DFT results

Within LDA, SrHOI (P63mc) (-3% biaxial strain parallel to (0001)) is found to have a static dielectric constant of 7.